Computed values

Formula  Space group  Case  Method  Result
Mg2FeH6  Fm-3m  +2.25% shear strain between [110] and [001]  GW (G₀W₀@PBE)  computed Eg^dir 2.956 eV
tetragonal Tl₂ZnF₄  I4/mmm  +1% isotropic strain within the (001) plane  HSE06+BSE  median optical transition energy E_med 6.600 eV
trigonal CoNi₄Al₅  P3m1  at 8 GPa  EAM (force field)  average volume per atom 12.0 A^3/atom
cubic Ti₄Pt₇Ge₆  Im3̄m  at 2.5 GPa  PET-OMat-S (machine-learned potential)  average volume per atom 16.0 A^3/atom
Mg3Cu2Pb2P4  P-3m1  -  HSE06  computed bandgap energy 0.00 eV
Mg2As2O7  P-1  -  LDA  electron band mass 0.41 mₑ
monoclinic arsenic pentachloride  C2/m  at 1 GPa  r2SCANh  computed Eg^dir 2.256 eV
Zn7Se6Te  R3m  -  PBEsol  average volume per atom 23.2 A^3/atom
triclinic In₂AlGaSe₄  P1  -  PBEsol  electron band mass 0.18 mₑ
orthorhombic Ir₂Rh₄Al₃Ge₃  Pmmm  -  PBEsol  minimum optical phonon frequency ω_min at the Γ point (imaginary modes negative) 43.06 cm^-1
monoclinic Ag₂CdSnSe₃Te  Cm  -  N12  Voigt–Reuss–Hill shear modulus 14.33 GPa; Hill-averaged Young's modulus 38.85 GPa; Poisson's ratio from the Hill-averaged bulk and shear moduli 0.355; isotropic aggregate VP 3.316 km s⁻¹; aggregate shear-wave velocity VS 1.572 km s⁻¹; θD^el 171.3 K
tetragonal Au₂InGaTe₄  I4̄2m  -  PET-OMat-S (machine-learned potential)  average volume per atom 32.9 A^3/atom